Computed values

Vacancy-assisted Si migration in AlTa2C in P63/mmc (occupying the Al lattice site, associated with a missing Al atom) was studied in PBEsol on r²SCAN geometries (remark: not checked against measurements), where its solute–vacancy binding enthalpy at 0 K (positive when the pair is bound) equals 0.18 eV.
Vacancy-assisted Rh migration in tungsten silicide in I4/mmm (occupying the W lattice site, associated with a missing W atom) was studied in RPBE on r²SCAN geometries (remark: not checked against measurements; may not be converged with the cell's size), where its solute–vacancy binding enthalpy at 0 K (positive when the pair is bound) equals 0.25 eV.
Within optB86b-vdW on r²SCAN geometries, vacancy-assisted Cr migration in dititanium nitride in P42/mnm (occupying the Ti lattice site, associated with a missing Ti atom) (remark: not checked against measurements) is found to have a solute–vacancy binding enthalpy at 0 K (positive when the pair is bound) of 0.25 eV.
Vacancy-assisted Cr migration in ruthenium monosilicide in Pm-3m (occupying the Ru lattice site, associated with a missing Ru atom) was studied in r2SCAN (remark: not checked against measurements; may not be converged with the cell's size), where its solute–vacancy binding enthalpy at 0 K (positive when the pair is bound) equals -0.21 eV.
Vacancy-assisted Au migration in Nb4N3 in I4/mmm (occupying the Nb lattice site, associated with a missing Nb atom) was studied in PBEsol on r²SCAN geometries (remark: not checked against measurements; a lower resting form in this method isn't counted), where its solute–vacancy binding enthalpy at 0 K (positive when the pair is bound) equals 0.67 eV.
Within PBEsol on r²SCAN geometries, vacancy-assisted Bi migration in Al3Ni2 in P-3m1 (initial configuration Bi on Ni site plus V(Ni), ground-state pair has Bi shifted to the Al site) (remark: not checked against measurements; the host rearranges differently round the pair and the lone vacancy) is found to have a solute–vacancy binding enthalpy at 0 K (positive when the pair is bound) of 2.00 eV.
Within r2SCAN, vacancy-assisted La migration in titanium disilicide in Cmcm (on the Si site, paired with a V_Si, axes a < c < b) (remark: not checked against measurements) is found to have a solute–vacancy binding enthalpy at 0 K (positive when the pair is bound) of 2.62 eV.
Within PBEsol on r²SCAN geometries, Ni migration by the vacancy mechanism in MoP in P-6m2 (on P's site, paired with a vacancy of P) (remark: not checked against measurements) is found to have a solute–vacancy binding enthalpy at 0 K (positive when the pair is bound) of -0.04 eV.
Within r2SCAN, vacancy-assisted Ge migration in columbium carbide in Fm-3m (occupying the C lattice site, associated with a missing C atom) (remark: not checked against measurements) is found to have a solute–vacancy binding enthalpy at 0 K (positive when the pair is bound) of -0.03 eV.
Within r2SCAN, vacancy-assisted Ni migration in hafnium(IV) carbide in Fm-3m (occupying the Hf lattice site, associated with a missing Hf atom) (remark: not checked against measurements) is found to have a solute–vacancy binding enthalpy at 0 K (positive when the pair is bound) of 2.07 eV.
Zr migration by the vacancy mechanism in MoN in Pnma (on Mo's site, paired with a vacancy of Mo, axes b < c < a) was studied in optB86b-vdW on r²SCAN geometries (remark: not checked against measurements; the perfect host can distort, which makes this less sure; a structure wasn't relaxed in its final electronic state), where its solute–vacancy binding enthalpy at 0 K (positive when the pair is bound) equals 0.49 eV.
Vacancy-assisted Ca migration in ruthenium monoaluminide in Pm-3m (occupying the Al lattice site, associated with a missing Al atom) was studied in RPBE on r²SCAN geometries (remark: not checked against measurements; the vacancy wasn't relaxed in its final electronic state; in the lowest pair an atom of Ru has filled the Al vacancy and left its own site empty), where its solute–vacancy binding enthalpy at 0 K (positive when the pair is bound) equals 0.70 eV.